We ran r2SCAN+rVV10 on boron incorporated on the carbon sublattice in PbCO$_2$Cl (space group C2/m, #12) (1 in 8) and found that its net spin moment of the cell is 1 μB and its largest spin moment on one atom is 0.113 μB.
When cadmium incorporated on the lithium sublattice in Li$_2$LaAlO$_4$ (space group I$\bar{4}$2m, #121) (1 in 8) is calculated with r2SCAN+D3(BJ)-ATM, the net spin moment of the cell is 1 μB and the largest spin moment on one atom is 0.149 μB.
When ruthenium incorporated on the gallium sublattice in gallium phosphide (GaP) (1 in 27) is calculated with HSE06+SOC (remark: doubtful), the net spin moment of the cell is 0.970 μB.
We ran DFT-PBEsol on a neutral oxygen vacancy (site 1 of 2) in La$_2$NiGaO$_6$ (space group C2/m, #12) (40-atom cell) (remark: doubtful) and found that its net spin moment of the cell is 4 μB.
We ran DFT-PBEsol on arsenic incorporated on the tellurium sublattice (2-fold site) in gallium(III) telluride (Ga$_2$Te$_3$) (space group I4$_1$md, #109) (1 in 18) (remark: doubtful: the moment doesn't fit the electron count, so bands are partly filled on this k-mesh) and found that its net spin moment of the cell is 0.692 μB and its largest spin moment on one atom is 0.265 μB.
When iridium incorporated on the tungsten sublattice in cubic tungsten(VI) oxide (1 in 8) is calculated with DFT-PBEsol (remark: doubtful: the moment doesn't fit the electron count, so bands are partly filled on this k-mesh), the net spin moment of the cell is 2.333 μB and the largest spin moment on one atom is 0.766 μB.
When lead incorporated on the vanadium sublattice in ilmenite-type CuVO$_3$ (space group R$\bar{3}$, #148) (1 in 8) is calculated with DFT-PBEsol, the net spin moment of the cell is 1 μB and the largest spin moment on one atom is 0.172 μB.
When antimony incorporated on the selenium sublattice in CdZn$_5$SeTe$_5$ (space group P3m1, #156) (1 in 4) is calculated with DFT-PBEsol (remark: doubtful: the moment doesn't fit the electron count, so bands are partly filled on this k-mesh), the net spin moment of the cell is 0.556 μB and the largest spin moment on one atom is 0.109 μB.
We ran DFT-r2SCAN on bismuth incorporated on the selenium sublattice (site 2 of 3) in Rb$_2$Sb$_2$SSe$_3$ (space group P1, #1) (1 in 12) and found that its net spin moment of the cell is 1 μB and its largest spin moment on one atom is 0.352 μB.
We ran r2SCAN+rVV10 on titanium incorporated on the bismuth sublattice in Na$_2$TaBiO$_6$ (space group R3, #146) (1 in 4) and found that its net spin moment of the cell is 1 μB and its largest spin moment on one atom is 0.117 μB.
When As substituting for S in KMgCuS2 (space group P-1) (1 in 12) is calculated with DFT-r2SCAN, the net spin moment of the cell is 1 μB and the largest spin moment on one atom is 0.220 μB.
When neutral H in an interstitial position in CaF8LiU (space group I-4) (supercell size: 33 atoms) is calculated with DFT-r2SCAN, the net spin moment of the cell is 4 μB and the largest spin moment on one atom is 1.294 μB.
We ran AM05 on tellurium incorporated on the iodine sublattice in BaH$_4$O$_2$I$_2$ (space group C2/c, #15) (1 in 8) and found that its net spin moment of the cell is 0.999 μB and its largest spin moment on one atom is 0.385 μB.
We ran SCAN on a neutral gallium vacancy (site 4 of 4) in Ga$_2$BP$_3$ (space group P3m1, #156) (48-atom cell) (remark: doubtful: the moment doesn't fit the electron count, so bands are partly filled on this k-mesh) and found that its net spin moment of the cell is 1.175 μB and its largest spin moment on one atom is 0.291 μB.
When germanium incorporated on the gallium sublattice (next to 1 In and 3 Se) in In$_4$Ga$_2$TeSe$_5$ (space group P3m1, #156) (1 in 6) is calculated with revPBE0, the net spin moment of the cell is 1 μB and the largest spin moment on one atom is 0.157 μB.
When a neutral iodine vacancy in Cs$_3$Au$_2$I (space group P4/mmm, #123) (24-atom cell) is calculated with DFT-HSE06 (remark: doubtful), the net spin moment of the cell is 0.245 μB and the largest spin moment on one atom is 0.002 μB.